Compound, Symmetry, System, Functional, Remark, Result, experimental value
SnReS3Se, P3m1, +1.2% uniaxial strain along [0001], SCAN, -, density of states within about 0.2 eV of the Fermi level 0.416 states/eV per atom, -
ordered Sn₀.₂₅Si₀.₇₅, R3m, "ε = +1.5% along [112̄0], all other strain components zero", HSE06, -, calculated smallest direct gap 0.818 eV, -
BiLi₆N, P6̄m2, -, PET-OMat-S (machine-learned potential), without LO-TO splitting, top optical phonon 552 cm-1, -
ordered Ta₀.₂₅Nb₀.₇₅Sb, C2, -, PBEsol, -, energy of formation -0.17 eV/atom, -
Cu₂O₄SiZn, P3̄m1, -, MACE-MPA-0 (machine-learned potential), -, lowest optical phonon at the zone centre (negative if imaginary) 61.10 cm⁻¹, -
Se₂Te₂VZr, -, nanosheet, r²SCAN, doubtful, energy of formation -0.94 eV/atom, -
NiSi, Pmmn, +2.4% [010] uniaxial strain, r²SCAN, -, lowest optical phonon at the zone centre (negative if imaginary) 178.9 cm⁻¹, -
ordered ZnSn₀.₂₅Ge₀.₂₅Si₀.₅N₂, P1, "-3% biaxial strain in (001), no Poisson relaxation", PET-OMat-S (machine-learned potential), -, "energy relative to the unstrained cell 27.53 meV/atom; mean in-plane stress, positive in tension -13.37 GPa", -
ordered SrZr₀.₅Ti₀.₅O₃, I4/m, -, HSE03, -, calculated band gap 3.89 eV, -
BaCaSb4, Pm, -, PET-OMat-S (machine-learned potential), without LO-TO splitting, top optical phonon 172 cm-1, -
HfSe2, Pca21, -, LDA, doubtful: it includes the strain energy of another functional's geometry, energy relative to the P21/c structure 39.56 meV/atom, -
ZnCdGa4O8, F-43m, -, r²SCAN, -, volume 11.0 Å³/atom, -
Nb₂O₅, Pbam, -0.75% equibiaxial strain in (001), PBE, -, longest distance from Nb to its first shell of neighbours 2.105 Å; strain normal to the (001) plane -0.221 %, -
4H-SiC, P63mc, +2% biaxial strain in the (11-20) plane, GFN1-xTB (tight binding), -, mean electron mass 0.54 m_e, "unstrained SiC (4H, P63mc): electron mass = 0.36 m_e (300 K)"
ordered In₀.₇₅Al₀.₂₅P₀.₇₅As₀.₂₅, P3m1, +0.75% [0001] uniaxial strain, GLLB-SC, -, hole mass (harmonic mean over directions) 0.216 m_e, -
CdCu₂O₄Sn, P3̄m1, at a pressure of 20 GPa, PBE+D3(BJ), -, density of states at the Fermi level 0.329 states/eV per atom; spin polarisation near the Fermi level -40.12 %; largest spin moment on one atom 0.167 μB, -
Pd3Cu3Sn2, Pmm2, -, PBEsol, -, energy of formation -0.30 eV/atom, -
Fe₃Mn₃Sn₂, P6̄m2, -1.5% equibiaxial strain in (0001), r²SCAN, -, density of states within about 0.2 eV of the Fermi level 0.790 states/eV per atom; spin polarisation near the Fermi level -35.17 %; largest spin moment on one atom 2.972 μB, -
ordered VS₀.₅Se₁.₅, P3m1, -, LDA, -, density of states within about 0.2 eV of the Fermi level 0.768 states/eV per atom; spin polarisation near the Fermi level -14.34 %; largest spin moment on one atom 0.602 μB, -
AsIn₃P₂, Cm, -2% equibiaxial strain in (001), PBEsol, -, longest distance from P to its first shell of neighbours 2.564 Å; strain normal to the (001) plane 1.471 %, -
LaBiAl2O6, R32, +1.5% biaxial strain in the (0001) plane, PBE, doubtful, hole mass (harmonic mean over directions) 1.749 m_e, -
As, -, nanosheet, LDA, -, lowest optical phonon at the zone centre (negative if imaginary) 254.3 cm⁻¹, -
full-Heusler AlFe₂Nb, -, -, PBE, -, lattice constant a 5.907 Å; density 7.462 g/cm³; mean distance to the nearest neighbour 2.558 Å; shortest distance from Al to its first shell of neighbours 2.558 Å; longest distance from Al to its first shell of neighbours 2.558 Å, -
BiFeO3, R3c, +1% biaxial strain in the (0001) plane, LDA+U, not the ground state, largest spin moment on one atom 4.145 μB, "unstrained BiFeO3 (perovskite, R3c): ordered moment = 3.7 μB (for Fe, neutron diffraction)"